Compound; Space group; Case; lab value; Method; Result
cubic MoTa3; Fm-3m; neutral Mo vacancy, 32-atom cell, Ta-rich; -; DFT-PBEsol; formation energy 3.51 eV
tetragonal Nb4SiZn; P4/mcc; (101) slab, 3.9 Å film; -; r²SCAN+SOC; work function 4.11 eV
orthorhombic Ag2BaSe2SiTe2; Fmm2; (110) slab, 14.5 Å film; -; DFT-PBEsol; ionization energy 4.78 eV
monoclinic Li2Na3O4Ru; C2; -; -; DFT-HSE06; formation energy -1.45 eV per atom
monoclinic GePtZr2; P2_1/m; -; -; DFT-r2SCAN; volume 19.4 Å³ per atom
L12 MnNi3; Pm-3m; -; ordered moment = 3.18 μB (powder, for Mn, ordered, W = 0.905, neutron diffraction); HISS; "density of states within about 0.4 eV of the Fermi level 0.338 states/eV per atom; spin polarisation near the Fermi level -41.90 %; largest spin moment on one atom 4.069 μB"
AuAl; P-31m; Tl substituting for Al, 1 in 18; -; rev-vdW-DF2; density of states within about 0.4 eV of the Fermi level 0.216 states/eV per atom
Sr2Bi3; Pnna; -; -; HSEsol; calculated band gap 0.00 eV
tetragonal CoPt2; I4/mmm; -; -; DFT-r2SCAN; "lattice constant a 2.709 Å; lattice constant c 11.46 Å; density 17.73 g/cm³; mean distance to the nearest neighbour 2.632 Å; shortest distance between two atoms 2.632 Å"
cubic MoPtTiV; F-43m; (110) slab, 6.5 Å film; -; DFT-r2SCAN; surface energy 2.46 J/m²
orthorhombic Al7AuLa2; C222; -; -; v2-sregTM; density of states within about 0.4 eV of the Fermi level 0.349 states/eV per atom
trigonal GeHgSe; P3m1; Cd on the Hg site, 1 in 9; -; DFT-PBEsol; "lattice constant a 3.844 Å; lattice constant c 5.405 Å; mean distance from the doped site to its 6 nearest neighbours 2.913 Å; change in volume per atom -0.581 %"